1. Sc<sub>6</sub>NS<sub>2</sub> (space group P2<sub>1</sub>/c, #14): r2SCAN maximum ρλ over the transport axes 44.1 ×10⁻¹⁶ Ω m²
2. Mg<sub>8</sub>NiZn<sub>2</sub> intermetallic (space group C2/m, #12): r2SCAN volume-normalised absorption cross-section of a small spherical particle in water over 400–700 nm 8.8 μm²/μm³, volume-normalised absorption cross-section of a small spherical particle in water over 700–1350 nm 2.9 μm²/μm³